Crystal & Space group & Case & Theory & Remark & Result \\
\hline
adsorbed Al(CH3)Cl2 splitting into adsorbed AlCl2 and CH3 on θ-CuAl2(101) (Al/Cu-terminated) & - & - & rev-vdW-DF2 & this method puts whole depositions too far uphill & reaction energy (each species adsorbed separately) 0.22 eV \\
HfZrO4 & Pc & Ta on Hf's site, polar orthorhombic phase, Hf and Zr in alternate (001) planes, charge 0, spin 1/2, about C1 symmetry, nucleus: Zr with 7 O at 2.04 to 2.26 Å, 3.92 Å from the atom with the most spin & HSE06 hybrid DFT & not checked against measurements & quadrupole coupling eQVzz/h of ⁹¹Zr 17.1 MHz; field-gradient asymmetry η 0.68 \\
reconstructed amorphous SiO2 with F & - & one impact of a neutral 25 eV Kr atom, perpendicular impact, aimed 0.56 Å laterally from a F atom lying 1.4 Å beneath the top and 0.92 Å from a Si atom 2.3 Å beneath the top, 0 K slab & r2SCAN molecular dynamics & the slab is thin for this impact; one trajectory, not a mean; a learned potential made the glass & greatest depth of the Kr (below the host's highest atom, negative above it) 2.38 Å \\
HfO2 & - & Hf primary knock-on atom (PKA), baddeleyite, monoclinic angle β = 99°, a < b < c, 7 O nearest neighbours, 192-atom box at 0 K, PKA kicked along [-0.66 0.46 -1], 10° off the direction to a bonded neighbour, path passing 0.4 Å from the O atom 2.2 Å in front, single trajectory with a 61.6 eV PKA & RPBE on r2SCAN geometries & not checked against measurements & energy stored in the relaxed damage 12.86 eV \\
Mo(110), with half a layer of O in threefold hollows (2×1) & - & Cl atom (bonded to Mo; one of 3 alike) of intact adsorbed MoOCl4, coverage 0.89 per nm² & r2SCAN on r2SCAN+rVV10 geometries & partly dissociated, with a bond stretched by over 18%; at best metastable, as a reacted form is lower & Bader charge of Cl (ground state) -0.45 e; Bader charge of Cl (with the core hole, counting its charge) 0.06 e; adsorbate's gain of Bader electrons with the core hole (which overstates the charge transfer) 0.83; range of the initial-state Cl 2p3/2 shifts over the like atoms (highest less lowest) 0.13 eV \\
SiO2 on 4H-SiC(11-20) & - & C atom (bonded to 3 Si at 1.78 to 1.81 Å; 2.0 Å from the defect's centre; 5.4 Å into the 4H-SiC from the interface) at a Si vacancy (charge -2; spin moment 2 μB; 3.8 Å into the 4H-SiC from the interface) in a stack & PBEsol ΔSCF on HSE06 geometries & atoms' shifts narrowly missed their lab check; one small model of the interface; the mean of any spin-split line & core-level C 1s binding-energy shift (relative to the same atom without the defect) -2.32 eV \\
Ge(110):H (one H atop each top-layer Ge atom) at an added H coverage of 1.5 per nm² & - & reaction 1/2 H2(g) → H(surface), surface unit cell of 1.36 nm² & rev-vdW-DF2//r2SCAN+rVV10 & r2SCAN+rVV10 missed its lab check on metals; a rebuilt layer, which a real surface needn't reach & mean reaction energy (from zero up to this coverage) 0.32 eV \\
CH3CCHC(CH3)O adsorbed on the Al/Cu-terminated (001) surface of η2-CuAl, indexed with b < c < a & - & - & rev-vdW-DF2 & this method missed its lab check & formation energy (against CH4(g), H2O(g) and H2(g)) 3.67 eV \\
H loss from adsorbed CH3OH to give CH3O* and H* on Ir(111) after preadsorption of 1.9 C5H5 per nm² & - & 1.61 nm² surface supercell & harmonic transition-state theory on rev-vdW-DF2 & this method missed its lab check on clean surfaces' barriers; the layer has a lower arrangement that the search missed & log10 of the forward rate constant in s⁻¹ (200 °C) 6.6; log10 of the forward rate constant in s⁻¹ (300 °C) 7.4; log10 of the forward rate constant in s⁻¹ (400 °C) 8.0; log10 of the backward rate constant in s⁻¹ (300 °C, per site at unit coverages) 7.5 \\
hydroxylated α-Al2O3(0001), with 15.3 bridging OH per nm² & - & band of the C-C stretch of CH3 bonded to C (one mode per cell) at the reacting site after the step O-H* + Hf(MeCp)2Me(OMe) → O-Hf(MeCp)2(OMe)* + CH4, 1.4 nm² cell & r2SCAN+rVV10 & the product may have lower forms & share of the named motion in the band 29 % \\
bare rutile SnO2(110) & - & ordered monolayer of the thiol C11H22S (R-SH → RS* + H*, R = undec-10-enyl, H* on a surface anion), 2.33 molecules/nm², 1 per cell & rev-vdW-DF2 & this kind of calculation missed its lab check; sensitive to the slab's thickness; such tilts were far too large & tilt of the tails from the surface normal 67 degrees \\
bare β-Si3N4(0001) & - & surface Si atom (bonded to 3 N, and to C of the adsorbate; 0.2 Å below the adsorbate-free surface's top heavy atom) beside intact adsorbed GaEt3, coverage 0.67 per nm² & r2SCAN ΔSCF on r2SCAN+rVV10 geometries & its lab check passed, but had no case like this; the surface is metastable, as it has a lower form; partly dissociated, with a bond stretched by over 18%; at best metastable, as a reacted form is lower & core-level Si 2p3/2 binding energy (from the vacuum level of the adsorbate-free surface, calibrated to one measured line) 106.11 eV; core-level Si 2p3/2 binding-energy shift (relative to the substrate's own line) -0.69 eV; initial-state part of the Si 2p3/2 shift (relative to the substrate's own line) -0.64 eV; final-state (screening) part of the Si 2p3/2 shift (relative to the substrate's own line) -0.05 eV \\
Cl(ads) on TaSi2(10-12) (Si termination, CH3 precoverage 7.9 nm⁻²) & - & 1.53 nm² surface supercell & rev-vdW-DF2 & the surface itself rearranges; the layer has a lower arrangement that the search missed & net Bader charge on the adsorbate -0.64 e; work function change on adsorption 0.07 eV; highest harmonic wavenumber of the adsorbate 238 cm-1 \\
hydroxylated hexagonal La2O3(0001), with 10.0 OH per nm² & - & surface O atom (bonded to 2 La, and to Ta of the adsorbate; 0.2 Å below the adsorbate-free surface's top heavy atom) beside the adsorbed product of the step O-Ta(NtBu)(NEt2)2* + H2O → O-Ta(NtBu)(NEt2)(OH)* + HNEt2 (earlier: Ta(NtBu)(NEt2)3 binds at O-H and loses NEt2 as HNEt2), coverage 0.83 per nm² & PBEsol ΔSCF on r2SCAN+rVV10 geometries & its lab check passed, but had no case like this; one of several forms of this termination; the surface is metastable, as it has a lower form; the product may have lower forms; a little less sure, as it converged slowly & core-level O 1s binding energy (from the vacuum level of the adsorbate-free surface, calibrated to one measured line) 533.17 eV \\
unsupported (100) nanosheet comprising 6 cationic layers of antipolar Pbca-ZrO2 & - & indexed in a 10.1 × 5.3 × 5.1 Å basis, double-sided HCl adsorption, 1 per side per 27 Å² cell & r2SCAN+rVV10 & not checked against measurements; the bare film is only metastable & energy change from the bare film (per HCl taken up, negative if favorable) -2.182 eV \\
amorphous InGaZnO4 slab bearing 6.9 OH per square nanometer of surface & - & band of the In-O stretch of O bonded to Al, Ga and In (mixed with the bend of OH bonded to Al and In; one mode per cell) at the reacting site before the step O-H* + O-AlMe2* → (O)2AlMe* + CH4 (earlier: AlMe3 monomer binds at O-H and loses Me as CH4), 1.2 nm² supercell & rev-vdW-DF2 & one small patch, and a learned potential made the glass & mean length of the stretching bonds 2.140 Å \\
bare Co(0001) following chlorine adsorption, 19.0 × 10¹⁴ cm⁻² Cl added & - & reaction 1/2 Cl2(g) → Cl(surface), surface unit cell of 0.63 nm² & rev-vdW-DF2//r2SCAN+rVV10 & r2SCAN+rVV10 missed its lab check; a lower structure may exist; a rebuilt layer, which a real surface needn't reach & mean reaction energy (from zero up to this coverage) -1.31 eV; mean reaction energy (from 14.3 per nm² up to this coverage) -0.67 eV \\
dissociation of adsorbed RuCl2(CO)3 into adsorbed RuCl(CO)3 and Cl on CH3-precovered Ru(0001) (3.9 CH3 per nm²) & - & 1.02 nm² surface supercell & harmonic transition-state theory on rev-vdW-DF2 & this method missed its lab check on clean surfaces' barriers; it may split as it lands; may be too fast, as any rise to the separated fragments isn't counted & log10 of the forward rate constant in s⁻¹ (200 °C) 11.4; log10 of the forward rate constant in s⁻¹ (300 °C) 11.5; log10 of the forward rate constant in s⁻¹ (400 °C) 11.6 \\
surface-bound Ni(PF3)2 on aluminum-terminated NiAl(100) & - & - & rev-vdW-DF2 & this method missed its lab check & formation energy (against Ni(s), HF(g), PH3(g) and H2(g)) -5.97 eV \\
bare, unpassivated (10-10) AlN & - & C atom (bonded to 3 H and C; C-C 1.53 Å; one of 3 alike) of intact adsorbed SiH3(NiPr2), surface concentration Γ = 1.08 nm⁻² & PBEsol ΔSCF on r2SCAN+rVV10 geometries & its lab check passed, but had no case like this; at best metastable, as a reacted form is lower & core-level C 1s binding energy (from the vacuum level of the adsorbate-free surface, calibrated to one measured line) 290.61 eV \\
the reaction HfI3* → HfI2* + I* on Hf/N-terminated HfN(100) & - & - & rev-vdW-DF2 & - & Hf-I distance in the transition state (breaking bond) 3.56 Å; magnitude of the transition state's imaginary frequency (rigid slab) 29 cm-1; net Bader charge on the adsorbate in the transition state -0.73 e; zero-point correction to the forward barrier -0.01 eV \\
4H-SiC & - & beryllium–scandium complex (Be_{Si}–Sc_{Si}), 4H polytype, charge -1, C1 symmetry, local vibrational mode: the only one, mostly of atoms other than the defect's Be, in a phonon gap & r2SCAN meta-GGA & its lab check passed, but had no case like this; the structure may be metastable in r2SCAN; the structure changed as it relaxed & isotope shift of the harmonic wavenumber (¹³C in place of ¹²C at a C 1.82 Å from the defect's Be) -11.8 cm-1 \\